DFT results

[r²SCAN] rhombohedral Ba(PF6)Cl (space group #160): mean Bader charge on barium atoms = 1.73 e, mean Bader charge on phosphorus atoms = 4.00 e, mean Bader charge on chlorine atoms = -0.79 e, mean Bader charge on fluorine atoms = -0.82 e
[r²SCAN] Hf3TiPd12 (space group P4/mmm): mean Bader charge on hafnium atoms = 1.85 e, mean Bader charge on titanium atoms = 1.55 e, mean Bader charge on palladium atoms = -0.59 e
[r²SCAN+rVV10] triclinic C7H7NO5S (space group #2): mean Bader charge on carbon atoms = 0.07 e, mean Bader charge on hydrogen atoms = 0.13 e, mean Bader charge on oxygen atoms = -0.99 e, mean Bader charge on nitrogen atoms = 0.37 e, mean Bader charge on sulfur atoms = 3.19 e
[r²SCAN] tetragonal ScTi2AuN (space group #123): mean Bader charge on scandium atoms = 1.63 e, mean Bader charge on titanium atoms = 1.44 e, mean Bader charge on gold atoms = -2.50 e, mean Bader charge on nitrogen atoms = -2.01 e